Zr₂₇O₄₉ (space group P3m1), biaxially strained by +1.6% in the (112̄0) plane
functional: r2SCAN
remark: doubtful: the gap is so narrow that the bands may be crossed or inverted
computed electronic band gap: 0.1 eV

HIrS₂ (space group Pmn2₁)
functional: revPBE0
computed electronic band gap: 2.5 eV

GaKBr₆ (space group P1), keeping the RbGaBr₆ lattice
functional: evGW0@r2SCAN
computed electronic band gap: 5.5 eV

Mo6Co7 (space group R-3m)
functional: HSE06
computed electronic band gap: 0.0 eV

C₆H₂Br₂N₂O (space group P2₁2₁2₁)
functional: r2SCAN+D3(BJ)
computed electronic band gap: 2.1 eV

Ti₃SrO₇ (space group P2₁/m), -2% uniaxial strain parallel to [100]
functional: evGW0@r2SCAN
computed electronic band gap: 4.8 eV

VNbO4 (space group P-421m)
functional: LAK
computed electronic band gap: 0.5 eV

CaFe5 (space group P6/mmm)
functional: PBEsol
computed electronic band gap: 0.0 eV